Calculated properties

crystal	case	method	remark	result
pristine (100) surface of TiN	reaction TiCl4 → TiCl4* (between the inhibitors) at a full inhibitor layer of acetylacetone (enol) (bound by Hacac → C5H7O2* + ½ H2; 3.4 per nm²), less one molecule per cell,, in-plane cell area 1.78 nm², pressure of the gas 10 Pa	transition-state theory on r²SCAN+rVV10	not checked against measurements; from a constrained structure, not a true saddle; the adsorbed precursor is ionized, so this holds only at about one per cell; the top may be a constrained point on the way into the layer; with estimated vibrations	log10 of the attempt frequency for reaction from the adsorbed state in s⁻¹ at 250 °C 11.5; log10 of the surface reaction rate constant relative to the adsorbed state, k in s⁻¹, T = 250 °C 13.0
bare molybdenum(110)	reaction WCl5 → WCl4* + Cl*, in-plane cell area 1.12 nm², pressure of the gas 10 Pa	transition-state theory on r²SCAN+rVV10	this method missed its lab check on sticking probabilities; a lower path may exist; a structure isn't fully relaxed; with estimated vibrations	log10 of the attempt frequency for reaction from the adsorbed state in s⁻¹ at 250 °C 12.2; log10 of the surface reaction rate constant relative to the adsorbed state, k in s⁻¹, T = 250 °C 11.5
bare Cu(111)	reaction Ru(tmm)(CO)3 → Ru(tmm)(CO)2* + CO* (Ru(tmm)(CO)3 = tricarbonyl(trimethylenemethane)ruthenium) at a full inhibitor layer of 2,2,6,6-tetramethyl-3,5-heptanedione (enol) (bound by Hthd → C11H19O2* + ½ H2; 1.3 per nm²), 1.48 nm² cell, gas at 10 Pa	transition-state theory on r²SCAN+rVV10	not checked against measurements; from a constrained structure, not a true saddle; the inhibitors move aside, over an unknown barrier; the top may be a constrained point on the way into the layer; with estimated vibrations	log10 of the attempt frequency for reaction from the adsorbed state in s⁻¹ at 250 °C 12.6; log10 of the surface reaction rate constant relative to the adsorbed state, k in s⁻¹, T = 250 °C 4.8
bare tungsten(110)	reaction Hf(MeCp)2Me2 → Hf(MeCp)Me2* + MeCp* (Hf(MeCp)2Me2 = dimethylbis(methylcyclopentadienyl)hafnium) at a full inhibitor layer of butanethiol (bound by BuSH → C4H9S* + ½ H2; 6.1 per nm²), in-plane cell area 1.48 nm², pressure of the gas 10 Pa	transition-state theory on r²SCAN+rVV10	not checked against measurements; a structure isn't fully relaxed; a surface atom is drawn up, over an unknown barrier; from a constrained structure, not a true saddle; its electronic state is in doubt; the inhibitors move aside, over an unknown barrier; the top may be a constrained point on the way into the layer; with estimated vibrations	log10 of the attempt frequency for reaction from the adsorbed state in s⁻¹ at 250 °C 11.3; log10 of the surface reaction rate constant relative to the adsorbed state, k in s⁻¹, T = 250 °C -82.8
bare Ru(0001)	reaction AlEt3 → AlEt2* + Et* (AlEt3 = triethylaluminium) at a full inhibitor layer of butanethiol (bound by BuSH → C4H9S* + ½ H2; 5.7 per nm²), 1.57 nm² cell, gas at 10 Pa	transition-state theory on r²SCAN+rVV10	not checked against measurements; from a constrained structure, not a true saddle; the inhibitors move aside, over an unknown barrier; with estimated vibrations	log10 of the attempt frequency for reaction from the adsorbed state in s⁻¹ at 250 °C 10.7; log10 of the surface reaction rate constant relative to the adsorbed state, k in s⁻¹, T = 250 °C -21.7
bare cobalt(0001)	reaction MoO2Cl2 → MoO2Cl* + Cl* at a full inhibitor layer of butylphosphonic acid (bound by BuPO3H2 → PC4H10O3* + ½ H2; 5.4 per nm²), in-plane cell area 1.47 nm², pressure of the gas 10 Pa	transition-state theory on r²SCAN+rVV10	not checked against measurements; from a constrained structure, not a true saddle; the inhibitors move aside, over an unknown barrier; the top may be a constrained point on the way into the layer; with estimated vibrations	log10 of the attempt frequency for reaction from the adsorbed state in s⁻¹ at 400 °C 12.8; log10 of the surface reaction rate constant relative to the adsorbed state, k in s⁻¹, T = 400 °C -8.2
amorphous HfO2 with 6.7 OH per nm²	reaction O-H* + HfCp(OMe)3 → O-Hf(OMe)3* + CpH (HfCp(OMe)3 = (cyclopentadienyl)trimethoxohafnium) at a full inhibitor layer of acetic acid (bound by AcOH + OH* → C2H3O2* + H2O; 6.7 per nm²), less one molecule per cell,, 1.19 nm² cell, gas at 10 Pa	transition-state theory on r²SCAN+rVV10	not checked against measurements; a surface atom is drawn up, over an unknown barrier; an unconfirmed saddle; one patch of a glass that a learned potential made; with estimated vibrations	log10 of the attempt frequency for reaction from the adsorbed state in s⁻¹ at 250 °C 7.3; log10 of the surface reaction rate constant relative to the adsorbed state, k in s⁻¹, T = 250 °C -7.5
(2×1)-reconstructed Si₀.₅Ge₀.₅(100) with each dimer atom capped by one H	reaction Si-H* + HfCp(NMe2)3 → Si-NMe2* + HfH(C5H5)(NMe2)2 (HfCp(NMe2)3 = (cyclopentadienyl)tris(dimethylamido)hafnium), in-plane cell area 1.22 nm², pressure of the gas 10 Pa	transition-state theory on r²SCAN+rVV10	this method missed its lab check on sticking probabilities; one random arrangement of the alloy; with estimated vibrations	log10 of the attempt frequency for reaction from the adsorbed state in s⁻¹ at 250 °C 12.6; log10 of the surface reaction rate constant relative to the adsorbed state, k in s⁻¹, T = 250 °C 3.3
a-SiO₂ with a surface OH coverage of 4.1 per nm²	reaction O-[C3H9Si]* + Ta(NtBu)(NMe2)3 → O-Ta(NtBu)(NMe2)2* + [C3H9Si]NMe2 (Ta(NtBu)(NMe2)3 = (tert-butylimido)tris(dimethylamido)tantalum) at a full inhibitor layer of (dimethylamino)trimethylsilane (bound by SiMe3(NMe2) + H* → SiC3H9* + C2H7N; 2.8 per nm²), less one molecule per cell,, in-plane cell area 1.45 nm², pressure of the gas 10 Pa	transition-state theory on r²SCAN+rVV10	not checked against measurements; from a constrained structure, not a true saddle; one patch of a glass that a learned potential made; the slab has a lower form; the true top may be higher; with estimated vibrations	log10 of the attempt frequency for reaction from the adsorbed state in s⁻¹ at 250 °C 12.2
wurtzite CoO(0001) with 5.7 bridging OH per nm² (a model of cobalt's native oxide)	reaction O-H* + Ru(tmm)(CO)3 → O-Ru(CO)3(tmm·H)* (Ru(tmm)(CO)3 = tricarbonyl(trimethylenemethane)ruthenium) at a full inhibitor layer of (dimethylamino)trimethylsilane (bound by SiMe3(NMe2) + H* → SiC3H9* + C2H7N; 2.8 per nm²), less one molecule per cell,, 1.40 nm² cell, gas at 10 Pa	transition-state theory on r²SCAN+rVV10	not checked against measurements; with estimated vibrations	log10 of the attempt frequency for reaction from the adsorbed state in s⁻¹ at 250 °C 12.9; log10 of the surface reaction rate constant relative to the adsorbed state, k in s⁻¹, T = 250 °C 0.1
amorphous Al2O3 with 7.2 OH per nm²	reaction Si3H8 → SiH(SiH3)2* + H* (with one of the surface's OH pulled off it and onto the Si in the product's settled form, so that the unit has no bond to the surface), 1.11 nm² cell, gas at 10 Pa	transition-state theory on r²SCAN+rVV10	this method missed its lab check on sticking probabilities; a higher saddle may lie on the way; includes a surface proton's move; one patch of a glass that a learned potential made; the slab has a lower form; with estimated vibrations	log10 of the attempt frequency for reaction from the adsorbed state in s⁻¹ at 250 °C 11.4; log10 of the surface reaction rate constant relative to the adsorbed state, k in s⁻¹, T = 250 °C -2.6
Si(100)-(2×1):OH,H (one pair per dimer, OH confined to one side of the dimer row)	reaction Si-H* + Ru(dmbd)(CO)3 → Si-Ru(CO)3(dmbd·H)* (Ru(dmbd)(CO)3 = tricarbonyl(2,3-dimethylbutadiene)ruthenium), in-plane cell area 1.18 nm², pressure of the gas 10 Pa	transition-state theory on r²SCAN+rVV10	this method missed its lab check on sticking probabilities; the saddle may be that of another motion; with estimated vibrations	log10 of the attempt frequency for reaction from the adsorbed state in s⁻¹ at 250 °C 12.2; log10 of the surface reaction rate constant relative to the adsorbed state, k in s⁻¹, T = 250 °C -1.4
amorphous MoO3 with 4.1 OH per nm² (a model of molybdenum's native oxide)	reaction Ru(tmm)(CO)3 → Ru(tmm)(CO)2* + CO (Ru(tmm)(CO)3 = tricarbonyl(trimethylenemethane)ruthenium) at a full inhibitor layer of 3-hexyne (bound by hexyne + H* → C6H11*; 2.7 per nm²), less one molecule per cell,, 1.46 nm² cell, gas at 10 Pa	transition-state theory on r²SCAN+rVV10	not checked against measurements; an unconfirmed saddle; one patch of a glass that a learned potential made; with estimated vibrations	log10 of the attempt frequency for reaction from the adsorbed state in s⁻¹ at 250 °C 14.0; log10 of the surface reaction rate constant relative to the adsorbed state, k in s⁻¹, T = 250 °C -4.9; log10(k_−1/s⁻¹) for the reverse step at 250 °C 10.2; log10 of the fraction of impinging molecules that react at 250 °C -15.9
bare TaN(100), cubic phase, distorted	reaction aniline → NHPh* + H* (by N-H scission, with the H going to the surface's N), in-plane cell area 1.54 nm², pressure of the gas 10 Pa	transition-state theory on r²SCAN+rVV10	this method missed its lab check on sticking probabilities; a structure isn't fully relaxed; the ideal slab's distortion is peculiar to this cell; with estimated vibrations	log10 of the attempt frequency for reaction from the adsorbed state in s⁻¹ at 250 °C 13.8; log10 of the surface reaction rate constant relative to the adsorbed state, k in s⁻¹, T = 250 °C 1.7
disordered RuO₂ on Ru(0001) with an OH density of 3.8 nm⁻² (ruthenium native-oxide model)	reaction [C5H7O2]* + MoCl5 → Cl* + [C5H7O2]MoCl4* at a full inhibitor layer of acetylacetone (enol) (bound by Hacac + OH* → C5H7O2* + H2O; 2.5 per nm²), in-plane cell area 1.57 nm², pressure of the gas 10 Pa	transition-state theory on r²SCAN+rVV10	not checked against measurements; from a constrained structure, not a true saddle; one patch of a glass that a learned potential made; the top may be a constrained point on the way into the layer; with estimated vibrations	log10 of the attempt frequency for reaction from the adsorbed state in s⁻¹ at 400 °C 13.2; log10 of the surface reaction rate constant relative to the adsorbed state, k in s⁻¹, T = 400 °C -1.4
hydroxylated wz-ZnO(0001) slab with a bridging OH surface density of 5.6 nm⁻²	reaction [C6H5N]H* + Ru(EtCp)2 → [C6H5N]Ru(EtCp)* + EtCpH (Ru(EtCp)2 = bis(ethylcyclopentadienyl)ruthenium) at a full inhibitor layer of aniline (bound by aniline + OH* → C6H6N* + H2O; 4.9 per nm²), less one molecule per cell,, in-plane cell area 1.44 nm², pressure of the gas 10 Pa	transition-state theory on r²SCAN+rVV10	not checked against measurements; from a constrained structure, not a true saddle; the polar slab has an unscreened field; with estimated vibrations	log10 of the attempt frequency for reaction from the adsorbed state in s⁻¹ at 250 °C 13.6; log10 of the surface reaction rate constant relative to the adsorbed state, k in s⁻¹, T = 250 °C -47.9
hydroxylated monoclinic ZrO2(-111), with 4.5 bridging OH per nm²	reaction Ru(acac)3 → Ru(acac)2* + acac* (Ru(acac)3 = tris(acetylacetonato)ruthenium), 1.33 nm² cell, gas at 10 Pa	transition-state theory on r²SCAN+rVV10	this method missed its lab check on sticking probabilities; a lower, reacted state exists; with estimated vibrations	log10 of the attempt frequency for reaction from the adsorbed state in s⁻¹ at 250 °C 11.5; log10 of the surface reaction rate constant relative to the adsorbed state, k in s⁻¹, T = 250 °C 3.5